Calculated properties

Zn3PbSe4 in Pm-3m by optB88-vdW -> reflectance at 589 nm 50.90 %, refractive index at 589 nm 3.402, extinction coefficient at 589 nm 2.887, refractive index at 193 nm 1.094, extinction coefficient at 193 nm 1.832
V2SeS in Pmc2_1 by AM05 -> reflectance at 589 nm 49.91 %, refractive index at 589 nm 3.453, extinction coefficient at 589 nm 2.784, refractive index at 193 nm 1.699, extinction coefficient at 193 nm 2.382
TiSn3S6Se2 in R-3m, Cl substitutional on Se (Cl_Se), on 1 of 4 sublattice sites by DFT (PBEsol) -> reflectance at 589 nm 29.11 %, refractive index at 589 nm 3.014, extinction coefficient at 589 nm 0.946, refractive index at 193 nm 1.816, extinction coefficient at 193 nm 2.294
InCrBF6 in P1 by hybrid DFT (HSE06) -> reflectance at 589 nm 5.026 %, refractive index at 589 nm 1.578, extinction coefficient at 589 nm 0.000, refractive index at 193 nm 1.929, extinction coefficient at 193 nm 0.971
Co6HfSi4 in P-6m2 by DFT (r2SCAN) -> reflectance at 589 nm 52.83 %, refractive index at 589 nm 3.040, extinction coefficient at 589 nm 3.075, refractive index at 193 nm 2.076, extinction coefficient at 193 nm 2.109
Ti3O4 in Fmmm by DFT (r2SCAN) -> reflectance at 589 nm 80.89 %, refractive index at 589 nm 0.608, refractive index at 193 nm 2.176
SrNi2F6 in C2/m by DD-RSH-CAM -> reflectance at 589 nm 1.943 %, refractive index at 589 nm 1.324, extinction coefficient at 589 nm 0.000, refractive index at 193 nm 1.346, extinction coefficient at 193 nm 0.000
Sc2MnMoO6 in R3 by DFT (r2SCAN) (remark: doubtful: two programs disagree under PBEsol) -> reflectance at 589 nm 12.15 %, extinction coefficient at 589 nm 0.008, extinction coefficient at 193 nm 0.946
strontium tin oxide in Imma, Ba substitutional on Sr (Ba_Sr), doped with 25% barium by LAK -> reflectance at 589 nm 11.07 %, refractive index at 589 nm 1.997, extinction coefficient at 589 nm 0.000, refractive index at 193 nm 2.313, extinction coefficient at 193 nm 0.276
W2Ta5Mo in P4/mmm by DFT (PBEsol) -> reflectance at 589 nm 48.03 %, extinction coefficient at 589 nm 2.665, refractive index at 193 nm 1.097, extinction coefficient at 193 nm 3.147
SrPd3Ga in P4/nmm by SCAN -> reflectance at 589 nm 59.83 %, refractive index at 589 nm 1.957, refractive index at 193 nm 0.964, extinction coefficient at 193 nm 1.176
Ca12SnSi3O4 in Im-3m by DFT (PBEsol) -> reflectance at 589 nm 40.62 %, refractive index at 589 nm 3.759, extinction coefficient at 589 nm 1.636, refractive index at 193 nm 1.120, extinction coefficient at 193 nm 1.551
Se2Te in C2 by EV93 -> reflectance at 589 nm 62.33 %, refractive index at 589 nm 4.437, extinction coefficient at 589 nm 4.190, refractive index at 193 nm 1.125, extinction coefficient at 193 nm 1.239
galena (PbS) in Fm-3m, Tl substituting for Pb, 1 in 16 by MS1 -> reflectance at 589 nm 44.12 %, refractive index at 589 nm 4.777, extinction coefficient at 589 nm 0.905, refractive index at 193 nm 0.868, extinction coefficient at 193 nm 1.602
TaSn3Te5SSe2 in Pm by r²SCAN+rVV10 -> reflectance at 589 nm 35.44 %, refractive index at 589 nm 2.864, extinction coefficient at 589 nm 1.678, refractive index at 193 nm 1.261, extinction coefficient at 193 nm 2.224
WCoPt2 in Cmcm by optPBE-vdW -> reflectance at 589 nm 64.21 %, refractive index at 589 nm 4.652, extinction coefficient at 589 nm 4.478, refractive index at 193 nm 1.323, extinction coefficient at 193 nm 2.232
PdCuSn in P4/nmm by DFT (r2SCAN) -> reflectance at 589 nm 71.97 %, refractive index at 589 nm 0.961, extinction coefficient at 589 nm 3.141, extinction coefficient at 193 nm 1.841
Hf4IrAuSi4 in P4/m by rMS-RPBEl -> reflectance at 589 nm 48.95 %, refractive index at 589 nm 3.631, extinction coefficient at 589 nm 2.646, refractive index at 193 nm 2.150, extinction coefficient at 193 nm 2.541
Rh6CoNiAl8 in I4/mmm by DFT (PBEsol) -> reflectance at 589 nm 47.70 %, extinction coefficient at 589 nm 2.641, refractive index at 193 nm 2.198, extinction coefficient at 193 nm 1.826
Nb2V3Ru in Cmmm by DFT (r2SCAN) -> reflectance at 589 nm 64.20 %, refractive index at 193 nm 0.988, extinction coefficient at 193 nm 2.722
TaV2SnS8 in P2/m by r²SCAN+D3(BJ) -> reflectance at 589 nm 32.61 %, refractive index at 589 nm 3.237, extinction coefficient at 589 nm 1.122, refractive index at 193 nm 2.000, extinction coefficient at 193 nm 1.721
Ti3Nb3Pt2 in R32 by SOGGA -> reflectance at 589 nm 70.97 %, refractive index at 589 nm 3.201, extinction coefficient at 589 nm 5.143, refractive index at 193 nm 1.301, extinction coefficient at 193 nm 2.643
RuPt7Al8 in Pm-3m by v2-sregTM (remark: doubtful) -> reflectance at 589 nm 44.12 %, refractive index at 589 nm 2.054, extinction coefficient at 589 nm 2.318
TlLaCu2Cl6 in R-3 by DD-RSH-CAM -> reflectance at 589 nm 6.826 %, refractive index at 589 nm 1.707, extinction coefficient at 589 nm 0.000, refractive index at 193 nm 2.039, extinction coefficient at 193 nm 0.000
Mg2Zr2PdAuIn2 in P-4m2 by DFT (PBEsol) -> reflectance at 589 nm 46.05 %, refractive index at 589 nm 3.125, extinction coefficient at 589 nm 2.481, refractive index at 193 nm 1.161, extinction coefficient at 193 nm 2.506
Ir3Ni3GeSi5 in Pmm2 by DFT (r2SCAN) -> reflectance at 589 nm 47.20 %, refractive index at 589 nm 3.361, extinction coefficient at 589 nm 2.538, refractive index at 193 nm 2.231, extinction coefficient at 193 nm 2.361
Ta2PtAl3 in P6_3/mmc by revTPSS -> reflectance at 589 nm 49.08 %, refractive index at 589 nm 3.536, extinction coefficient at 589 nm 2.683, refractive index at 193 nm 2.079, extinction coefficient at 193 nm 2.417
GaAl3P4 in Pmm2, neutral Ga vacancy (V_Ga), 32-atom supercell under -0.75% (100) biaxial strain ({110} of the parent cubic lattice) by PBEsol+D3(BJ) (remark: doubtful: the moment doesn't fit the electron count, so bands are partly filled on this k-mesh) -> reflectance at 589 nm 22.74 %, refractive index at 589 nm 2.816, extinction coefficient at 589 nm 0.132, refractive index at 193 nm 1.186, extinction coefficient at 193 nm 2.635
wurtzite zinc monoxide, Zr substitutional on Zn (Zr_Zn), on 1 of 18 sublattice sites by SCAN -> reflectance at 589 nm 1.436 %, refractive index at 589 nm 1.248, extinction coefficient at 589 nm 0.106, refractive index at 193 nm 2.055, extinction coefficient at 193 nm 0.669
Li4Cl3Br in Pm-3m, Pb substituting for Li (next to 6 Cl), 1 in 32 by mTASK -> reflectance at 589 nm 5.548 %, refractive index at 589 nm 1.616, extinction coefficient at 589 nm 0.000, refractive index at 193 nm 1.772, extinction coefficient at 193 nm 0.046
BaIn2O4 in P2_1/m by G0W0+BSE -> reflectance at 589 nm 11.54 %, refractive index at 589 nm 2.029
FeGe2 in P42/mnm, neutral Fe vacancy, 24-atom cell by DFT (PBEsol) (remark: doubtful: the moment doesn't fit the electron count, so bands are partly filled on this k-mesh) -> reflectance at 589 nm 48.32 %, refractive index at 589 nm 4.548, extinction coefficient at 589 nm 2.102, refractive index at 193 nm 0.978, extinction coefficient at 193 nm 2.482